DFT results

We ran LAK on r2SCAN geometries on an H atom (neighbours Ga at 1.68 Å (which has 4 O), In at 1.95 Å (4 O); nearest O at 2.31 and 2.46 Å) at an O vacancy holding one H (charge -1; as H on metal; the missing O was bonded to 2 In and 1 Ga; nearest metals In at 1.4 Å, In at 2.1 Å, Ga at 2.7 Å, Ga at 3.2 Å and Zn at 3.2 Å) in underdense amorphous InGaZnO4 of density 5.53 g/cm³ (remark: such values missed their lab check, which had only other elements; a learned potential made the glass; it may ionize in a larger cell; metals trap two of the electrons, and in HSE06 such forms are almost never as stable as charge +1) and found that its nuclear quadrupole coupling constant C_Q of ²H is 0.072 MHz and its EFG asymmetry parameter η is 0.21.